Calculated properties

* gaseous AsMe2, name: dimethylarsenic: binary-encounter-Bethe (BEB) theory on Hartree-Fock orbitals with an ωB97M-V threshold (remark: not checked against measurements) maximum total electron-impact ionization cross section 10.2 Å², E(σ_max) for electron-impact ionization 64 eV
* gaseous WFCl2, name: dichlorofluorotungsten: binary-encounter-Bethe (BEB) theory on Hartree-Fock orbitals with an ωB97M-V threshold (remark: not checked against measurements; Hartree-Fock's electronic state may differ from DFT's) maximum total electron-impact ionization cross section 11.2 Å², E(σ_max) for electron-impact ionization 78 eV
* gaseous AlCl2(OSiH3), name: dichloro(siloxo)aluminium: binary-encounter-Bethe (BEB) theory on Hartree-Fock orbitals with an ωB97M-V threshold (remark: not checked against measurements) maximum total electron-impact ionization cross section 13.4 Å², E(σ_max) for electron-impact ionization 72 eV
* gaseous GeMe3(iPr), name: isopropyltrimethylgermane: binary-encounter-Bethe (BEB) theory on Hartree-Fock orbitals with an ωB97M-V threshold (remark: not checked against measurements) maximum total electron-impact ionization cross section 20.4 Å², E(σ_max) for electron-impact ionization 72 eV